Calculated properties

the second intermediate in the aqueous cleavage of the Si-N bond of Si(NH2)2F-NHSiH3 (a cluster model of silicon nitride) by F⁻ with NH4⁺ (3 further explicit waters, etchant at 1 mol/L, its parts already together, associative path; at this point: adduct) was studied in ωB97M-V/SMD//B3LYP-D4, where its Si-N Wiberg bond order (bond to the leaving group) equals 0.52, its intrinsic atomic orbital charge on the central Si equals 1.84 e and its intrinsic atomic orbital charge on the leaving N equals -0.97 e.
Within ωB97M-V/SMD//B3LYP-D4, the fourth transition state in the aqueous cleavage of the Si-N bond of Si(NH2)3-NHSiH3 (a cluster model of silicon nitride) by acetic acid (3 further explicit waters, etchant at 1 mol/L, associative path; at this point: H transfer) is found to have a Si-N Wiberg bond order (bond to the leaving group) of 0.51, an intrinsic atomic orbital charge on the central Si of 1.70 e and an intrinsic atomic orbital charge on the leaving N of -1.00 e.
Within ωB97M-V/SMD//B3LYP-D4, the second intermediate in the aqueous cleavage of the Si-N bond of Si(NH2)2(OH)-N(SiH3)2 (a cluster model of silicon nitride) by acid hydrolysis with H3O⁺ (3 further explicit waters, etchant at 1 mol/L, associative path; at this point: adduct) is found to have a Si-N Wiberg bond order (bond to the leaving group) of 0.67, an intrinsic atomic orbital charge on the central Si of 1.79 e and an intrinsic atomic orbital charge on the leaving N of -1.35 e.
Within ωB97M-V/SMD//B3LYP-D4, the third intermediate in the aqueous cleavage of the Si-N bond of Si(OH)3-NHSiF3 (a cluster model of silicon nitride) by HF with H3O⁺ (3 further explicit waters, etchant at 1 mol/L, its parts already together, associative path; at this point: adduct) is found to have a Si-N Wiberg bond order (bond to the leaving group) of 0.36, an intrinsic atomic orbital charge on the central Si of 1.93 e, an intrinsic atomic orbital charge on the leaving N of -0.98 e and a Si-F Wiberg bond order (new bond) of 0.60.
Within ωB97M-V/SMD//B3LYP-D4, the first intermediate in the aqueous cleavage of the Si-N bond of Si(NH2)F2-NH2 (a cluster model of silicon nitride) by HF with H3O⁺ (3 further explicit waters, etchant at 1 mol/L, its parts already together, associative path; at this point: adduct) is found to have a Si-N Wiberg bond order (bond to the leaving group) of 0.74, an intrinsic atomic orbital charge on the central Si of 1.99 e and an intrinsic atomic orbital charge on the leaving N of -1.00 e.
Within ωB97M-V/SMD//B3LYP-D4, the first transition state in the aqueous cleavage of the Si-N bond of Si(NHSiH3)(NH2)2-NHSiH3 (a cluster model of silicon nitride) by F⁻ (3 further explicit waters, etchant at 1 mol/L, associative path; at this point: Si-F forms) is found to have a Si-N Wiberg bond order (bond to the leaving group) of 0.67, an intrinsic atomic orbital charge on the central Si of 1.72 e, an intrinsic atomic orbital charge on the leaving N of -1.19 e and a Si-F Wiberg bond order (forming bond) of 0.20.
the second transition state in the aqueous cleavage of the Si-N bond of Si(NH2)2(OH)-NH2 (a cluster model of silicon nitride) by water (3 further explicit waters, in pure water, associative path; at this point: Si-N breaks) was studied in ωB97M-V/SMD//B3LYP-D4, where its Si-N Wiberg bond order (bond to the leaving group) equals 0.21, its intrinsic atomic orbital charge on the central Si equals 1.79 e and its intrinsic atomic orbital charge on the leaving N equals -0.82 e.
the fourth intermediate in the aqueous cleavage of the Si-N bond of Si(NH2)3-N(SiH3)2 (a cluster model of silicon nitride) by HF (3 further explicit waters, etchant at 1 mol/L, associative path; at this point: adduct) was studied in ωB97M-V/SMD//B3LYP-D4, where its Si-N Wiberg bond order (bond to the leaving group) equals 0.35, its intrinsic atomic orbital charge on the central Si equals 1.75 e and its intrinsic atomic orbital charge on the leaving N equals -1.08 e.